Simulation summary

With DFT (r2SCAN), we obtain for Al10MgO16 (R3m) a bulk modulus B0 of 208 GPa.
With r²SCAN+rVV10, we obtain for Er2SrTe4 (Pnma) a bulk modulus B0 of 47 GPa.
With DFT (r2SCAN), we obtain for ScPbO2 (R-3m) a bulk modulus B0 of 123 GPa.
Calculations on Mn2O5Te (P-1) with r²SCAN+U+rVV10 yield a bulk modulus B0 of 59 GPa.
With r²SCAN+rVV10, we obtain for Sn3MnO8 (Pmmm) a bulk modulus B0 of 219 GPa.
Calculations on Ta5TiC4 (C2/m) with DFT (r2SCAN) yield a bulk modulus B0 of 264 GPa.
Calculations on ZnRh2MnSb (P4/nmm) with DFT (r2SCAN) yield a bulk modulus B0 of 121 GPa.
Calculations on HfScN2 (P4/mmm) with DFT (r2SCAN) yield a bulk modulus B0 of 252 GPa.
With DFT (r2SCAN), we obtain for BiRaCsTeO6 (P42/mmc) a bulk modulus B0 of 122 GPa.
Calculations on SnGe9 (I-4) with DFT (r2SCAN) yield a bulk modulus B0 of 67 GPa.
With DFT (r2SCAN), we obtain for UOs2SiC (Cmcm) a bulk modulus B0 of 221 GPa.
Calculations on Tl2GeO3 (Pnma) with DFT (r2SCAN) yield a bulk modulus B0 of 19 GPa.
Calculations on Ni3CuBi7AsO24 (Cmme) with r²SCAN+U yield a bulk modulus B0 of 158 GPa.
Calculations on Ga4Ni3Co (Im-3m) with DFT (r2SCAN) yield a bulk modulus B0 of 173 GPa.
With DFT (r2SCAN), we obtain for trirutile ZnSb2O6 a bulk modulus B0 of 196 GPa.
With DFT (r2SCAN), we obtain for ScC (Pnma) a bulk modulus B0 of 162 GPa.